First-principles data

Task: estimate the HISS result for ScPtPd$_{2}$ in P4/mmm (at 15 GPa).
Answer: theoretical bandgap energy 0.00 eV